DFT results

Compound; System; Theory; Remark; Result
unsupported ML h-BN; one impact of a neutral 5 eV O atom, incident along the normal, aimed at a point 0.1 Å from the highest B atom, on a line that passes 0.10 Å from B at the top and 1.38 Å from N at the top, slab at 0 K; r²SCAN molecular dynamics; one trajectory, not a mean; "greatest depth of the O (below the host's highest atom, negative above it) -1.16 Å; closest approach of the projectile to any B atom 1.12 Å; closest approach of the projectile to any N atom 1.87 Å"
NH₂/NH-terminated amorphous Si₃N₄ after structural rearrangement; one impact of a neutral 5 eV O atom, incident along the normal, on a line that passes 1.12 Å from N 4.2 Å below the top and 0.41 Å from Si 5.2 Å below the top, slab at 0 K; r²SCAN molecular dynamics; "one trajectory, not a mean; a learned potential made the glass"; "greatest depth of the O (below the host's highest atom, negative above it) 4.41 Å; closest approach of the projectile to any H atom 1.78 Å; closest approach of the projectile to any N atom 1.26 Å; closest approach of the projectile to any Si atom 1.44 Å"